1. BSe [#166], at 4 GPa: r2SCAN+D3(BJ) hole effective mass (harmonic mean over directions) 0.439 mₑ
2. C8H6N2O2S4 [#2]: r2SCAN+rVV10 hole effective mass (harmonic mean over directions) 0.939 mₑ